We ran LAK on r2SCAN geometries on an O atom (bonded to 1 In, 1 Ga and 2 Zn; 2.77 Å from the defect) at an O vacancy (charge 0; the missing O was bonded to 1 In and 2 Zn; nearest metals Zn at 1.4 Å, In at 1.7 Å, Zn at 1.8 Å, In at 3.2 Å and Zn at 3.5 Å) in amorphous InGaZnO4 (cooled at 270 K/ps) (remark: such values missed their lab check; a learned potential made the glass; the structure isn't a minimum in HSE06) and found that its C_Q(¹⁷O) is 2.51 MHz.